DFT results

## Si3H, 2D form
DFT-r2SCAN results
calculated direct band gap: 1.828 eV

## ordered Ge0.5Si0.5O2 (Cmmm, no. 65), +1% uniaxial strain along [100]
DFT-r2SCAN results
calculated direct band gap: 3.377 eV